Simulation summary

crystal; symmetry; case; functional; remark; result
monoclinic HfO2; P21/c; Lu on Hf's site next to interstitial Cu, charge -2; DFT-r2SCAN; -; "avg. Bader charge (2 O sites, 1.7 Å from defect center) -1.30 e; net Bader charge of one oxygen atom located 2.4 Å from the centre of the defect -1.31 e; net Bader charge of one oxygen atom located 2.6 Å from the centre of the defect -1.37 e; net Bader charge of one oxygen atom located 2.9 Å from the centre of the defect -1.37 e; net Bader charge of one oxygen atom located 3.0 Å from the centre of the defect -1.37 e; net Bader charge of one hafnium atom located 3.1 Å from the centre of the defect 2.47 e"
Al₂O₃ (amorphous, 7.2 surface F per nm²); -; "O atom (bonded to H and C; donating an H bond to O) of intact adsorbed hexafluoroacetylacetone (enol), coverage 0.90 per nm²"; r2SCAN on r2SCAN+rVV10 geometries; "one small patch, and a learned potential made the glass; the surface is metastable, as it has a lower form"; "initial-state Bader charge of O (no core hole) -1.20 e; O Bader charge (core-hole state, incl. hole charge) -0.74 e; core-hole-induced increase in the adsorbate's Bader electron count (overestimates CT) 0.13"
monoclinic zirconium oxide; P2₁/c; vacancy–Mg complex (VO–MgZr), charge -2, on the O site with 4 Zr at 2.15 to 2.27 Å; DFT-r2SCAN; the vacancy's electrons may be shared out unevenly; "net Bader charge of one oxygen atom located 2.1 Å from the centre of the defect -1.40 e; net Bader charge of one oxygen atom located 2.2 Å from the centre of the defect -1.40 e; net Bader charge of one oxygen atom located 2.3 Å from the centre of the defect -1.33 e; net Bader charge of one oxygen atom located 2.4 Å from the centre of the defect -1.32 e; q_Bader(Zr) for one atom 2.7 Å from the defect center (lower of 2 distinct values at this distance) 2.11 e; q_Bader(Zr) for one atom 2.7 Å from the defect center (higher of 2 distinct values at this distance) 2.35 e"
a-SiO₂ with OH coverage of 4.1 nm⁻²; -; "O atom (in C3H7O2V; bonded to V) of the adsorbed product of the step O-H* + O-VO(OiPr)2* → (O)2VO(OiPr)* + iPrOH (earlier: VO(OiPr)3 binds at O-H and loses OiPr as iPrOH), coverage 0.69 per nm²"; r2SCAN on r2SCAN+rVV10 geometries; "one small patch, and a learned potential made the glass; the surface is metastable, as it has a lower form; the product may have lower forms"; "initial-state Bader charge of O (no core hole) -0.72 e; O Bader charge (core-hole state, incl. hole charge) -0.46 e; core-hole-induced increase in the adsorbate's Bader electron count (overestimates CT) 0.40"